[DFT-r2SCAN] sinoite (Si2N2O), +1.12% [001]/[100] shear strain (remark: without LO-TO splitting): highest phonon wavenumber at q = 0 (without LO–TO splitting) = 1081 cm⁻¹
[DFT-r2SCAN] K2PtS2 (Cmc21, orthorhombic), P = 2 GPa (remark: without LO-TO splitting): highest phonon wavenumber at q = 0 (without LO–TO splitting) = 363 cm⁻¹
[DFT-PBEsol] χ-WCo3, -1.5% (10-10) biaxial strain (remark: without LO-TO splitting): highest phonon wavenumber at q = 0 (without LO–TO splitting) = 332 cm⁻¹
[DFT-PBEsol] ordered Ni4Sn0.5Ge0.5 (C2/m, monoclinic) (remark: without LO-TO splitting): highest phonon wavenumber at q = 0 (without LO–TO splitting) = 324 cm⁻¹